Calculated properties

Within r2SCAN+U+rVV10 shifted to the HSE06 gap, CsZnVCl6 (space group C2) is found to have a direct-transition absorption onset at α = 10 × 10⁴ cm⁻¹ of 4.64 eV.